Q: What does PBEsol give for Rh substituting for Cu in Cu2Al3 [P-3m1] (1 in 18)?
A: The DOS near EF (about ±0.4 eV) is 0.252 states/eV per atom.

Task: estimate the PBEsol result for ordered Hf₀.₅Zr₀.₅TiAs [I4mm, No. 107].
Answer: DOS near EF (about ±0.4 eV) 0.574 states/eV per atom

Q: What does r2SCAN give for ordered Hf₀.₅Ti₂.₅NbN₄ [I4/mmm, No. 139]?
A: The DOS near EF (about ±0.4 eV) is 0.445 states/eV per atom.

Q: What does PBEsol give for neutral antisite W on the Nb sublattice in NbW₂Mo₅ [I4/mmm, No. 139] (32-atom host supercell)?
A: The DOS near EF (about ±0.4 eV) is 0.525 states/eV per atom.

Task: estimate the WC result for a N-on-C substitution (site 1 of 2) in Ti₄C₃Bi [P6₃/mmc, No. 194] (16.7% N doping).
Answer: DOS near EF (about ±0.4 eV) 0.505 states/eV per atom

Q: What does HSE06 give for the neutral Cu vacancy in ordered Hf₀.₅Ti₀.₅NiCuGa [P4̄m2, No. 115] (32-atom host supercell)?
A: The DOS near EF (about ±0.4 eV) is 0.337 states/eV per atom.

Task: estimate the HSE06 result for Ir substituting for Ge in Cu2GeTe3 [Cm] (1 in 5).
Answer: DOS near EF (about ±0.4 eV) 0.163 states/eV per atom

Q: What does r2SCAN give for a B-on-Ge substitution (site 4 of 4) in Sn₅Ge₇ [P4̄m2, No. 115] (1 in every 14 substituted)?
A: The DOS near EF (about ±0.4 eV) is 0.129 states/eV per atom.

Task: estimate the HSE12s result for Pd₅Au₂Sb [C2/m, No. 12].
Answer: DOS near EF (about ±0.4 eV) 0.302 states/eV per atom

Task: estimate the HSE06 result for a Rh-on-Ir substitution in Y₄IrIn [F4̄3m, No. 216] (1 in every 4 substituted).
Answer: DOS near EF (about ±0.4 eV) 0.614 states/eV per atom

Q: What does HSE06 give for the neutral Ga vacancy in SrPd₂Ga₃ [P6/mmm, No. 191] (36-atom host supercell)?
A: The DOS near EF (about ±0.4 eV) is 0.416 states/eV per atom.

Q: What does HSE06 give for Ge6Si3C [I-4m2]?
A: The DOS near EF (about ±0.4 eV) is 0.018 states/eV per atom.